formula & symmetry & functional & remark & energy of mixing ΔE$_{mix}$ (reference states: NbMo$_{2}$ and NbW$_{2}$, both in space group P$\bar{3}$m1) [meV atom⁻¹] \\
\hline
Mo$_{3}$Nb$_{2}$W & No. 156 & DFT (PBEsol) & doubtful: it includes the strain energy of another functional's geometry & -0.307 \\